Simulation summary

LDA gives SrCaZrTiO6 (I-4) an energy of formation of -3.6 eV per atom.

PBE+D3(BJ) gives a sheet of BiSb3Te6 (Cm) (1 layer) an electron affinity of 4.2 eV.

rev-vdW-DF2 gives a two-dimensional (2D) nanosheet of SnGe3AsS2Cl (Pm) (2 ML) a cleavage energy of 0.4 J/m².

r2SCAN+rVV10 predicts that the (001) surface of nisbite (nickel diantimonide) (slab thickness = 9.7 Å) (remark: doubtful: it includes the strain energy of another functional's geometry) has a surface energy of 1.1 J/m².

PET-OMat-S (machine-learned potential) predicts that the neutral Sb vacancy in cubic potassium antimonide (K-rich case, periodic cell with 32 atoms) has a defect formation energy of 1.2 eV.

LDA predicts that zinc-blende ScN (F-43m) has a highest zone-centre vibration of the computed cell of 622.7 cm⁻¹.

rSCAN gives PbAl2SnO6 (R3) a theoretical gap between filled and empty levels of 1.630 eV.

rev-vdW-DF2 gives CdZnAsPS6 (P1) (remark: doubtful: it includes the strain energy of another functional's geometry) an energy of mixing from CdZnP2S6 and CdZnAs2S6 in the C2 structure of 3.506 meV/atom.